## CsRbSnF6 [P-3m1], P-3m1 ordering, 0% unlike pairs
LDA results
heat of formation: -2.91 eV/atom

## MgCd3S2Se2 [Cm]
PBEsol results
heat of formation: -0.76 eV/atom

## ZrSnO4 [C2]
SevenNet-0 (machine-learned potential) results
heat of formation: -2.21 eV/atom

## TaZrPt2Te8 [P2/m]
PET-MAD-S 1.6 (machine-learned potential) results
remark: doubtful: it relaxed to a cell whose proportions differ from the given one's by over 8%
heat of formation: -0.49 eV/atom

## lead metastannate [R32]
PBE results
remark: doubtful: it includes the strain energy of another functional's geometry
heat of formation: -1.24 eV/atom

## CdHgZn2S4 [P3m1]
r2SCAN results
heat of formation: -0.72 eV/atom

## Sc5Nb [Pmm2]
PBEsol results
heat of formation: 0.09 eV/atom

## PtPdGe2 [Pmc21]
r2SCAN results
heat of formation: -0.46 eV/atom

## PbSiBr6 [C2]
PBE+D3(BJ) results
heat of formation: -0.91 eV/atom

## B2NAs [Amm2]
r2SCAN results
remark: doubtful: it includes the strain energy of another functional's geometry
heat of formation: 0.07 eV/atom

## Ca3ZnCrO6 [R-3c]
PBE+U results
heat of formation: -2.70 eV/atom

## Sr2TiSnO6 [P4/mbm]
PBE results
heat of formation: -2.67 eV/atom

## In3GaAlAs5 [Cm]
SevenNet-l3i5 (machine-learned potential) results
heat of formation: -0.31 eV/atom

## Ga5AsSb4 [R3m]
WC results
heat of formation: -0.14 eV/atom

## tungsten(VI) sulfide [P6/mmm]
PBEsol results
remark: doubtful: it includes the strain energy of another functional's geometry
heat of formation: -0.09 eV/atom

## YSc2Al2N5 [R-3m]
PBEsol results
heat of formation: -1.60 eV/atom

## MoPbS4 [Cmmm]
PET-OMAD-S (machine-learned potential) results
heat of formation: -0.18 eV/atom

## TaPI [P-6m2]
PBE results
remark: doubtful: it includes the strain energy of another functional's geometry
heat of formation: -0.22 eV/atom

## CdMg3SSe3 [R3m]
PET-OMAD-S (machine-learned potential) results
heat of formation: -1.09 eV/atom

## Ba2TiTaO6 [P4/mmm]
RPBE results
remark: doubtful: it includes the strain energy of another functional's geometry
heat of formation: -2.81 eV/atom

## TaNb2N3 [Immm]
LDA results
heat of formation: -1.39 eV/atom

## CuZn7O8 [Amm2]
PBEsol results
heat of formation: -1.31 eV/atom

## Li4AuInPb2 [R-3m]
revPBE results
remark: doubtful: it includes the strain energy of another functional's geometry
heat of formation: -0.32 eV/atom

## CuBiSe2 [R3m]
PBE results
heat of formation: -0.11 eV/atom
measured: CuBiSe2 (phase not stated): formation enthalpy -105.9 kJ/mol (298 K, EMF)